Relaxed structures from a DFT study of Ti on Ga's site at the As core of the 90° Shockley partial in GaAs (F-43m)

They can include metastable forms and reference structures, such as a clean host or a free molecule. Learned potentials proposed many of the starting structures, and made any amorphous part.

The defect in the dipole's cell (As288Ga287Ti, charge -2, net moment 1 μB), relaxed in r2SCAN:
576
Lattice="19.6274 -19.6999 0.0151 21.968 19.6999 -0.0305 0 0 16.0337" pbc="T T T"
Ga 22.712 -15.994 0.011
As 22.618 -13.535 0.009
Ga 17.982 -12.718 0.01
As 10.974 -10.26 0.017
As 17.963 -10.255 0.009
As 24.878 -10.229 0.005
Ga 20.284 -9.435 0.009
As 20.327 -6.978 0.012
As 27.208 -6.98 0.01
Ga 29.512 -6.189 0.025
Ga 8.596 -6.113 0.015
Ga 15.703 -6.143 0.003
Ga 22.645 -6.148 0.009
As 8.504 -3.656 0.017
As 15.834 -3.686 0.001
As 22.77 -3.693 0.012
As 29.573 -3.744 0.041
Ga 3.809 -2.862 0.011
Ga 18.196 -2.872 0.007
Ga 25.09 -2.852 -0.002
As 18.536 -0.429 0.008
As 25.417 -0.41 -0.005
Ga 1.109 0.416 0.02
Ga 20.859 0.418 -0.004
As 28.126 2.844 0.007
As 35.401 2.802 -0.016
As 21.14 2.868 0.006
As 14.357 2.999 -0.005
Ga 30.535 3.59 0.022
Ga 16.641 3.745 0.005
Ga 23.474 3.703 0.006
As 30.587 6.091 0.021
As 16.712 6.179 0.005
As 23.583 6.162 0.003
Ga 32.923 6.942 -0.013
Ga 19.005 6.988 0
Ga 25.913 6.98 0.008
As 12.131 9.417 -0.016
As 19.024 9.435 -0.003
As 25.946 9.443 -0.001
Ga 14.431 10.205 0.016
Ga 21.321 10.264 -0.008
Ga 28.273 10.264 0.005
As 14.407 12.638 0.044
As 21.281 12.718 -0.017
As 28.247 12.73 -0.01
Ga 16.687 13.47 -0.021
Ga 23.582 13.546 -0.016
As 23.475 16 -0.028
As 3.451 -0.411 0.079
Ga 7.906 0.402 0.059
Ga 31.873 -2.998 0.188
Ga 13.887 0.617 0.276
As 32.414 -0.617 0.726
Ga 11.643 0.61 1.308
As 34.723 -0.626 1.747
Ga 12.179 -6.05 1.944
As 12.242 -3.567 1.855
As 10.965 2.932 1.899
Ga 8.699 7.017 1.948
As 16.964 -16.821 1.997
Ga 19.267 -15.989 2.01
As 19.16 -13.535 2.011
As 26.041 -13.502 1.992
Ga 14.454 -12.756 2.011
Ga 21.466 -12.715 2.011
As 14.46 -10.268 2.008
As 21.436 -10.26 2.011
As 28.305 -10.253 1.992
Ga 30.616 -9.503 2.004
Ga 9.815 -9.39 2.024
Ga 16.794 -9.438 2.016
Ga 23.738 -9.428 2.012
As 30.612 -7.081 2.011
As 16.84 -6.968 2.023
As 23.771 -6.977 2.013
As 9.828 -6.896 2.015
Ga 19.178 -6.155 2.018
Ga 26.077 -6.162 2.01
As 5.026 -3.664 2.024
As 19.307 -3.696 2.026
As 26.165 -3.71 2.01
Ga 35.121 -3.035 1.992
Ga 21.646 -2.859 2.014
Ga 28.469 -2.908 2.024
Ga 14.687 -2.811 1.984
As 28.721 -0.453 1.97
As 21.938 -0.409 2.02
Ga 17.502 0.404 2.04
Ga 24.28 0.432 1.985
Ga 39.276 0.426 1.955
As 4.231 2.875 2
As 17.716 2.86 2.009
As 24.618 2.878 2.013
Ga 34.118 3.548 1.986
Ga 20.019 3.694 2.013
Ga 26.992 3.682 2.018
Ga 6.485 3.757 1.963
Ga 13.209 3.82 1.973
As 20.128 6.15 2.006
As 34.086 6.061 1.986
As 13.267 6.238 2.003
As 27.077 6.151 2.014
Ga 29.431 6.942 2.028
Ga 15.575 6.978 2.009
Ga 22.437 6.986 2.007
As 15.584 9.411 2.014
As 22.473 9.445 2
As 29.46 9.434 2.009
Ga 17.873 10.237 2.002
Ga 24.787 10.276 2.001
As 17.835 12.682 1.993
As 24.762 12.736 1.992
Ga 20.118 13.522 1.989
Ga 27.079 13.575 1.997
As 20.011 15.973 1.972
Ga 22.286 16.817 1.974
As 21.965 19.273 1.981
Ga 32.902 -6.308 2.094
Ga 7.346 -2.787 2.064
As 15.21 -0.4 2.066
Ga 4.647 0.427 2.067
As 31.667 2.753 2.093
As 32.874 -3.887 2.195
As 7.031 -0.334 2.205
Ga 30.992 0.355 2.422
As 11.755 -0.359 3.639
Ga 35.724 0.401 3.836
Ga 11.194 -2.748 3.917
As 38.104 -0.432 3.905
Ga 9.852 3.805 3.928
As 9.842 6.236 3.945
As 20.427 -16.823 4.015
Ga 22.719 -15.994 4.022
As 15.667 -13.548 4.01
As 22.611 -13.543 4.016
Ga 17.988 -12.723 4.014
Ga 24.902 -12.719 4.011
As 10.978 -10.263 4.023
As 17.967 -10.262 4.015
As 24.862 -10.273 4.013
Ga 27.159 -9.473 4.003
Ga 13.301 -9.391 4.004
Ga 20.286 -9.442 4.015
As 20.328 -6.984 4.017
As 27.158 -7.042 4.012
As 13.323 -6.899 3.985
Ga 29.469 -6.328 4.012
Ga 22.642 -6.152 4.016
Ga 15.681 -6.112 4.025
Ga 8.674 -5.998 4.026
As 29.455 -3.916 4.005
As 36.251 -3.78 4.012
As 22.761 -3.698 4.017
As 15.779 -3.645 4.037
As 8.701 -3.489 4.032
Ga 3.785 -2.873 4.016
Ga 18.164 -2.854 4.029
Ga 25.077 -2.87 4.012
As 3.442 -0.418 4.019
As 25.335 -0.417 4.011
Ga 1.122 0.422 3.995
Ga 27.644 0.397 3.954
As 28.137 2.831 4.039
As 35.406 2.846 3.972
As 14.281 2.869 3.963
As 21.146 2.871 4.019
As 7.567 3.001 3.993
Ga 16.581 3.672 4.006
Ga 23.477 3.708 4.015
Ga 37.737 3.69 3.967
As 16.684 6.124 4.008
As 23.591 6.17 4.011
Ga 32.934 6.939 3.998
Ga 12.134 7.017 4.006
Ga 18.982 6.955 4.009
Ga 25.922 6.998 4.011
As 12.129 9.441 4.011
As 19.014 9.408 4.003
As 25.967 9.468 4.004
Ga 14.444 10.182 4.027
Ga 21.31 10.249 4.004
Ga 28.3 10.308 4.004
As 21.275 12.704 3.993
As 28.306 12.793 3.996
Ga 16.696 13.475 4.006
Ga 23.573 13.535 3.993
As 23.459 15.989 3.982
Ga 18.86 16.816 3.968
As 18.509 -0.41 4.094
Ga 14.056 0.395 4.056
Ga 20.851 0.419 4.052
Ga 30.566 3.602 4.099
As 30.589 6.096 4.058
As 14.433 12.605 4.054
Ga 31.677 -3.059 4.188
Ga 8.068 0.612 4.293
As 31.139 -0.658 4.718
Ga 10.306 0.602 5.331
As 28.87 -0.615 5.812
As 34.824 -0.478 5.876
Ga 39.247 0.415 5.932
As 10.935 2.926 5.91
As 16.946 -16.828 6.012
Ga 19.256 -16.001 6.02
As 19.152 -13.543 6.023
As 26.038 -13.501 6.03
Ga 14.501 -12.708 6.016
Ga 21.46 -12.724 6.023
As 21.428 -10.267 6.023
As 28.306 -10.257 6.007
As 14.482 -10.237 6.006
Ga 30.61 -9.48 6.032
Ga 9.817 -9.392 6.027
Ga 16.813 -9.426 6.018
Ga 23.73 -9.44 6.016
As 30.605 -7.054 6.039
As 16.856 -6.965 6.015
As 23.758 -6.991 6.022
As 9.829 -6.899 6.028
Ga 19.191 -6.153 6.022
Ga 26.065 -6.195 6.02
Ga 12.176 -6.051 6.01
As 4.999 -3.693 6.014
As 19.322 -3.698 6.022
As 26.133 -3.75 6.024
As 12.231 -3.563 6.01
Ga 28.436 -3.02 5.997
Ga 21.659 -2.864 6.027
Ga 35.086 -2.943 5.987
Ga 7.305 -2.807 6.015
As 21.983 -0.416 6.04
Ga 24.302 0.438 6.032
As 4.224 2.88 6.016
As 17.692 2.86 6.022
As 24.615 2.885 6.024
Ga 13.227 3.714 5.976
Ga 20.01 3.684 6.02
Ga 26.976 3.698 6.015
Ga 34.231 3.677 6.019
Ga 6.489 3.759 6.022
As 20.121 6.144 6.017
As 34.149 6.147 6.002
As 13.253 6.162 5.997
As 27.073 6.164 6.018
Ga 15.558 6.939 6.012
Ga 8.703 7.006 5.968
Ga 22.433 6.977 6.014
Ga 29.418 6.978 6.033
As 15.585 9.373 6.02
As 22.468 9.436 6.009
As 29.454 9.457 6.014
Ga 17.873 10.215 6.007
Ga 24.782 10.263 6.007
As 17.847 12.659 5.999
As 24.75 12.722 5.999
Ga 20.121 13.528 5.995
Ga 27.065 13.553 5.994
As 20.016 15.985 5.979
Ga 22.292 16.828 5.986
As 21.976 19.287 5.969
Ga 32.909 -6.306 6.06
As 32.88 -3.879 6.109
Ga 14.645 -2.782 6.066
As 6.746 -0.397 6.098
Ga 4.464 0.416 6.059
Ga 17.327 0.415 6.094
As 31.905 2.817 6.107
As 14.931 -0.332 6.21
Ga 32.584 0.427 6.325
As 10.197 -0.384 7.641
Ga 10.815 -2.772 7.916
Ga 35.904 0.361 7.895
Ga 9.866 3.774 7.931
As 20.417 -16.825 8.03
Ga 22.708 -15.996 8.031
As 15.67 -13.539 8.026
As 22.615 -13.538 8.028
Ga 17.989 -12.715 8.03
Ga 24.898 -12.675 8.022
As 10.981 -10.252 8.035
As 17.967 -10.252 8.028
As 24.875 -10.232 8.023
Ga 13.314 -9.417 8.016
Ga 20.287 -9.434 8.029
Ga 27.18 -9.429 8.011
As 20.329 -6.975 8.032
As 27.204 -6.984 8.025
As 13.358 -6.942 7.993
Ga 29.511 -6.197 8.041
Ga 8.596 -6.112 8.033
Ga 15.708 -6.139 8.024
Ga 22.648 -6.148 8.031
As 36.239 -3.794 7.976
As 8.503 -3.655 8.035
As 15.839 -3.683 8.022
As 22.776 -3.689 8.035
As 29.566 -3.746 8.033
Ga 3.808 -2.861 8.032
Ga 18.203 -2.869 8.034
Ga 25.102 -2.86 8.034
As 18.55 -0.425 8.038
As 25.507 -0.417 7.971
As 38.218 -0.44 7.967
Ga 1.095 0.415 8.046
Ga 20.88 0.416 8.039
Ga 27.897 0.42 7.97
As 35.429 2.811 8.009
As 7.622 2.883 8.003
As 21.143 2.869 8.028
As 28.184 2.864 7.994
As 14.355 3 8.014
Ga 16.639 3.746 8.026
Ga 23.476 3.702 8.03
Ga 37.736 3.696 8.003
As 30.597 6.116 8.024
As 9.835 6.208 7.968
As 16.709 6.18 8.026
As 23.582 6.161 8.023
Ga 12.132 6.986 7.999
Ga 19.003 6.989 8.02
Ga 25.913 6.977 8.026
Ga 32.939 6.954 8.012
As 12.128 9.416 8.012
As 19.023 9.435 8.019
As 25.946 9.441 8.016
Ga 14.441 10.17 8.019
Ga 21.32 10.267 8.012
Ga 28.271 10.269 8.02
As 14.429 12.592 8.03
As 21.281 12.721 8.005
As 28.245 12.733 8.006
Ga 16.694 13.466 7.992
Ga 23.581 13.548 8.004
As 23.473 16.003 7.995
Ga 18.855 16.799 7.982
As 3.441 -0.411 8.099
Ga 7.905 0.401 8.078
Ga 30.592 3.629 8.067
Ga 31.885 -3.038 8.158
Ga 13.885 0.618 8.295
As 32.437 -0.643 8.521
Ga 11.641 0.611 9.326
As 34.677 -0.617 9.768
As 12.243 -3.565 9.872
As 10.964 2.932 9.917
As 16.958 -16.824 10.034
Ga 19.262 -15.991 10.037
As 19.159 -13.536 10.033
As 26.039 -13.501 10.011
Ga 14.458 -12.753 10.033
Ga 21.465 -12.713 10.031
As 14.465 -10.265 10.027
As 21.44 -10.257 10.03
As 28.3 -10.251 10.013
Ga 30.605 -9.49 10.028
Ga 9.818 -9.388 10.043
Ga 16.799 -9.435 10.035
Ga 23.743 -9.422 10.031
As 30.6 -7.064 10.041
As 16.847 -6.964 10.042
As 23.782 -6.97 10.033
As 9.83 -6.894 10.032
Ga 19.187 -6.15 10.04
Ga 26.089 -6.15 10.03
Ga 12.18 -6.048 9.962
As 5.024 -3.665 10.043
As 19.325 -3.69 10.049
As 26.198 -3.696 10.037
Ga 35.111 -3.028 9.991
Ga 21.671 -2.853 10.045
Ga 28.514 -2.901 10.049
Ga 14.688 -2.809 10.003
As 22.019 -0.408 10.039
As 28.804 -0.448 10.039
Ga 24.402 0.419 10.026
Ga 39.242 0.418 10.007
As 4.23 2.876 10.019
As 17.716 2.865 10.029
As 24.643 2.874 10.023
Ga 34.13 3.547 10.018
Ga 20.019 3.697 10.032
Ga 27.015 3.664 10.035
Ga 6.484 3.758 9.982
Ga 13.207 3.821 9.991
As 27.089 6.141 10.021
As 34.095 6.062 10.007
As 13.267 6.239 10.022
As 20.128 6.152 10.025
Ga 8.697 7.019 9.968
Ga 15.574 6.981 10.03
Ga 22.437 6.987 10.026
Ga 29.435 6.956 10.04
As 15.581 9.413 10.038
As 22.472 9.446 10.018
As 29.46 9.443 10.02
Ga 17.868 10.243 10.021
Ga 24.787 10.275 10.018
As 17.828 12.689 10.016
As 24.761 12.736 10.011
Ga 20.111 13.527 10.008
Ga 27.078 13.574 10.016
As 20 15.978 9.996
Ga 22.276 16.819 9.996
As 21.942 19.275 10.007
Ga 32.917 -6.375 10.063
As 32.91 -3.984 10.118
Ga 7.345 -2.787 10.082
As 15.21 -0.399 10.084
Ga 4.643 0.427 10.085
Ga 17.502 0.407 10.06
As 31.683 2.79 10.106
As 7.029 -0.334 10.223
Ga 31.084 0.385 10.223
As 11.754 -0.359 11.655
Ga 11.192 -2.748 11.933
Ga 9.853 3.807 11.945
As 20.429 -16.822 12.037
Ga 22.72 -15.989 12.041
As 15.657 -13.561 12.033
As 22.616 -13.536 12.035
Ga 17.979 -12.727 12.035
Ga 24.907 -12.706 12.03
As 10.981 -10.262 12.04
As 17.968 -10.264 12.034
As 24.875 -10.255 12.032
Ga 13.301 -9.39 12.022
Ga 20.289 -9.439 12.035
Ga 27.171 -9.441 12.023
As 20.341 -6.98 12.037
As 27.187 -7.001 12.034
As 13.325 -6.898 12.002
Ga 29.487 -6.226 12.045
Ga 15.682 -6.11 12.042
Ga 22.659 -6.14 12.039
Ga 8.674 -5.999 12.043
As 36.221 -3.76 12.037
As 22.801 -3.686 12.042
As 8.7 -3.49 12.048
Ga 3.781 -2.873 12.034
Ga 18.168 -2.851 12.044
As 3.438 -0.418 12.036
As 38.05 -0.436 11.956
Ga 35.615 0.339 11.977
Ga 1.116 0.421 12.015
As 35.37 2.81 12.017
As 14.281 2.87 11.979
As 21.155 2.87 12.03
As 7.569 3.002 12.01
Ga 16.579 3.679 12.025
Ga 23.491 3.701 12.029
Ga 37.7 3.671 11.999
As 16.681 6.133 12.031
As 9.842 6.238 11.963
As 23.597 6.165 12.023
Ga 32.936 6.939 12.021
Ga 12.133 7.023 12.023
Ga 18.98 6.961 12.026
Ga 25.93 6.989 12.023
As 12.127 9.448 12.028
As 19.01 9.413 12.02
As 25.97 9.461 12.017
Ga 21.307 10.252 12.021
Ga 28.302 10.304 12.022
As 21.27 12.706 12.012
As 28.307 12.79 12.013
Ga 16.678 13.496 12.023
Ga 23.569 13.535 12.01
As 23.454 15.989 12.001
Ga 18.836 16.822 11.992
As 29.525 -3.797 12.059
As 15.782 -3.643 12.053
Ga 31.815 -3.068 12.087
Ga 25.129 -2.848 12.057
As 32.14 -0.703 12.052
As 18.525 -0.409 12.102
As 25.484 -0.407 12.061
Ga 14.053 0.396 12.07
Ga 20.876 0.417 12.053
As 28.153 2.85 12.062
Ga 30.548 3.637 12.127
As 30.59 6.119 12.059
Ga 14.44 10.197 12.051
As 14.418 12.619 12.076
Ga 27.862 0.389 12.152
Ga 8.069 0.613 12.308
Ga 10.307 0.603 13.347
As 10.936 2.927 13.926
As 16.939 -16.833 14.032
Ga 19.249 -16 14.037
As 19.154 -13.54 14.04
As 26.04 -13.497 14.046
Ga 14.469 -12.733 14.033
Ga 21.463 -12.715 14.04
As 14.471 -10.254 14.022
As 21.44 -10.256 14.04
As 28.308 -10.249 14.023
Ga 30.608 -9.463 14.044
Ga 9.816 -9.394 14.043
Ga 16.803 -9.435 14.034
Ga 23.744 -9.416 14.033
As 16.853 -6.972 14.031
As 23.791 -6.962 14.042
As 9.828 -6.9 14.044
Ga 19.189 -6.156 14.036
Ga 12.175 -6.052 14.026
Ga 26.102 -6.132 14.041
As 5 -3.696 14.029
As 19.324 -3.701 14.033
As 12.23 -3.564 14.025
Ga 21.663 -2.864 14.036
Ga 35.076 -2.887 14.026
Ga 7.306 -2.808 14.031
As 34.584 -0.477 14.01
As 21.991 -0.417 14.043
Ga 24.317 0.428 14.031
Ga 39.239 0.406 13.952
As 4.228 2.881 14.032
As 17.695 2.86 14.034
As 24.619 2.88 14.039
Ga 34.119 3.601 14.037
Ga 13.228 3.715 13.992
Ga 20.014 3.684 14.029
Ga 26.978 3.703 14.045
Ga 6.492 3.762 14.038
As 20.124 6.144 14.029
As 34.119 6.099 14.022
As 13.254 6.164 14.011
As 27.074 6.167 14.036
Ga 8.705 7.012 13.983
Ga 15.555 6.955 14.035
Ga 22.437 6.975 14.026
As 15.576 9.394 14.049
As 22.469 9.434 14.022
As 29.455 9.452 14.033
Ga 17.867 10.224 14.024
Ga 24.784 10.259 14.021
As 17.835 12.668 14.014
As 24.751 12.719 14.012
Ga 20.112 13.53 14.013
Ga 27.066 13.55 14.01
As 20.003 15.985 13.997
Ga 22.281 16.827 14.003
As 21.973 19.286 13.988
As 30.604 -7.036 14.054
Ga 32.899 -6.265 14.093
As 32.87 -3.845 14.14
As 26.24 -3.68 14.055
Ga 14.643 -2.782 14.079
Ga 28.551 -2.804 14.064
As 6.749 -0.398 14.112
As 29.154 -0.421 14.087
Ga 4.468 0.417 14.071
Ga 17.326 0.415 14.097
As 31.778 2.726 14.089
Ga 29.423 6.969 14.054
As 14.93 -0.332 14.221
Ti 31.912 0.147 14.294
As 10.198 -0.384 15.657
Ga 10.815 -2.772 15.932
Ga 27.781 0.39 15.922
Ga 35.884 0.356 15.869
Ga 9.868 3.776 15.946
As 20.422 -16.825 16.041
As 15.661 -13.543 16.039
Ga 24.9 -12.672 16.037
Ga 13.306 -9.423 16.029
Ga 27.182 -9.424 16.027
As 13.353 -6.947 16.008
As 36.228 -3.796 15.999
As 38.207 -0.443 15.984
As 7.624 2.883 16.018
Ga 37.707 3.693 16.01
As 9.837 6.21 15.982
Ga 12.136 6.987 16.011
Ga 18.845 16.799 16.005
